First-principles data

We ran PBEsol ΔSCF on r2SCAN+rVV10 geometries on a surface N atom (bonded to 2 H and Si, and to Ru of the adsorbate; donating an H bond to N; 0.1 Å above the adsorbate-free surface's top heavy atom) beside the adsorbed product of the step Ru(dmbd)(CO)3 → Ru(dmbd)(CO)2* + CO (dmbd = 2,3-dimethylbutadiene) on β-Si$_{3}$N$_{4}$(0001) (6.0 NH$_{2}$/nm², 6.0 NH/nm²) (adsorbate coverage of 0.67 per nm²) (remark: its lab check passed, but had no case like this; the product may have lower forms) and found that its core-level N 1s binding energy (from the vacuum level of the adsorbate-free surface, calibrated to one measured line) is 402.57 eV and its core-level N 1s binding-energy shift (relative to the substrate's own line) is 2.02 eV.